Simulation summary

Q: What does harmonic transition-state theory on r2SCAN+rVV10//rev-vdW-DF2 give for the reaction Ir(CH2CHCH2)(CO)3* + O* → Ir(CH2CHCH2)(CO)2* + CO2* on Ir(111) (remark: the same calculation in rev-vdW-DF2 missed its lab check on barriers; a lower path, on which other bonds change too, may exist; only an estimate, as no saddle converged; further bonds break past the saddle)?
A: The log10 of the backward rate constant in site⁻¹ s⁻¹ at 300 °C and unit coverages is 1.2.

Q: What does HSE06 hybrid DFT give for F on O's site in amorphous In-Ga-Zn oxide (In:Ga:Zn = 4:2:3) (at an O site originally bonded to Ga at 1.89 Å, Ga at 1.92 Å, In at 2.29 Å, In at 2.30 Å, Fermi level at the conduction band minimum, against ½F2 and ½O2) (remark: a learned potential made the glass; not checked against measurements; one site in one model)?
A: The defect formation energy E^f[X^q] for q = +1 is -0.84 eV and the defect formation energy E^f[X^q] for q = -1 is 1.29 eV.

Q: What does HSE06//r2SCAN+rVV10 give for AlN(10-10), with one NH2 on each top Al and one H on each top N, after adsorbing 6.5 HCl per nm² (0.93 nm² cell)?
A: The Ev of the slab's upper half relative to E_vac is -6.45 eV and the conduction band minimum of the slab's upper half relative to vacuum is -1.11 eV.

Q: What does r2SCAN+rVV10 give for the reaction Mg-O + H2O → Mg-OH + H-O of one molecule with one Mg-O bond in amorphous CaMgSi2O6 (at one 2.02 Å bond picked for a low transition state and for a low product, with the attacked Mg bonded to 5 O, and the leaving O to 1 Si, 1 Mg and 1 Ca at angles of 88° and 118° to the bond, in the product) (remark: a learned potential made the glass; other bonds change too; the attacked bond doesn't fully break)?
A: The distance between the attacked Mg and the leaving O is 2.24 angstrom, the distance from the molecule-derived O to the attacked Mg site is 2.01 angstrom, the O(molecule)–H(transferred) distance is 2.56 angstrom and the r(leaving O···transferred H) is 1.01 angstrom.